DFT results

hexagonal BaGa [P6_3/mmc, No. 194], (11-20) face, 11.2 Å thin film
functional: DFT (PBEsol)
density of states within about 0.2 eV of the Fermi energy: 0.946 states/eV per atom

orthorhombic Ta5Pt [Cmmm, No. 65], (010) face, 20.2 Å thin film
functional: DFT (PBEsol)
density of states within about 0.2 eV of the Fermi energy: 0.909 states/eV per atom